DFT results

Ti5Si3 (pentatitanium trisilicide) (P63/mcm), migration of the H interstitial, over-barrier hopping only, D_min direction, lying in the (001) plane by r²SCAN+rVV10 + harmonic transition-state theory on rescaled r²SCAN geometries and vibrations (remark: not checked against measurements) => common logarithm of the diffusion constant in m² s⁻¹ at 100 °C -26.5, common logarithm of the diffusion constant in m² s⁻¹ at 400 °C -17.2, common logarithm of the diffusion constant in m² s⁻¹ at 800 °C -12.9, apparent activation energy of the diffusion coefficient at 400 °C 1.54 eV, log10 of the diffusion pre-exponential factor D0 (m²/s) at 400 °C -5.6